Task: estimate the rVV10 result for tetragonal SnGeO2 (P4/nmm) (biaxially strained by -1.5% in the (001) plane) (remark: without LO-TO splitting).
Answer: highest phonon wavenumber at q = 0 (without LO–TO splitting) 521 1/cm

Task: estimate the EAM (force field) result for 4H-Ag (uniaxial [1-100] strain of +1.5%, laterally clamped) (remark: without LO-TO splitting).
Answer: highest phonon wavenumber at q = 0 (without LO–TO splitting) 161 1/cm

Task: estimate the LDA result for orthorhombic Rb2NiTe2 (Immm) (remark: without LO-TO splitting).
Answer: highest phonon wavenumber at q = 0 (without LO–TO splitting) 254 1/cm

Q: What does PET-MAD-S 1.6 (machine-learned potential) give for Mo4Ge3Sn (R3m) (remark: without LO-TO splitting)?
A: The highest phonon wavenumber at q = 0 (without LO–TO splitting) is 306 1/cm.

Q: What does LDA give for orthorhombic TiMo (Cmmm) (under uniaxial strain of +1% in the [010] direction) (remark: without LO-TO splitting)?
A: The highest phonon wavenumber at q = 0 (without LO–TO splitting) is 244 1/cm.

Task: estimate the PBE result for tetragonal NbNiAl2 (I-4m2) (remark: without LO-TO splitting).
Answer: highest phonon wavenumber at q = 0 (without LO–TO splitting) 359 1/cm

Task: estimate the SevenNet-l3i5 (machine-learned potential) result for tetragonal SrSbP (P4/nmm) (remark: without LO-TO splitting).
Answer: highest phonon wavenumber at q = 0 (without LO–TO splitting) 342 1/cm

Q: What does PET-OMat-S (machine-learned potential) give for orthorhombic Bi3Fe2AlO9 (Cmmm) (remark: without LO-TO splitting)?
A: The highest phonon wavenumber at q = 0 (without LO–TO splitting) is 754 1/cm.